Simulation summary

W4Se3Te5 [Pm], +1.5% biaxial strain in the (001) plane by optB88-vdW -> density of states within about 0.4 eV of the Fermi energy 0.280 states/eV per atom, strain energy per atom 6.191 meV/atom, avg. in-plane stress (+ = tension) 2.474 GPa
NbPt3S6Se2 [P2/m, No. 10], biaxially strained by -2% in the (100) plane by optB88-vdW (remark: doubtful) -> density of states within about 0.4 eV of the Fermi energy 0.340 states/eV per atom, strain energy per atom 7.477 meV/atom